r2SCAN+rVV10 gives the reaction CH3Cl(g) → CH3* + Cl* (dissociative adsorption; CH3 goes to the C atom and Cl to the Si atom) at an atom of a step's edge and a top atom bonded to it (bare C and bare Si) on otherwise H-covered 4H-SiC(0001) with bilayer steps (2.62 nm² cell) a TS distance between the two C atoms that become bonded of 3.32 Å, a d(Cl–Si) at the TS (bond formed) of 2.17 Å, a d(C–Cl) at the TS (bond cleaved) of 2.31 Å and a lower bound on the magnitude of the imaginary frequency at the transition state of 535 cm-1.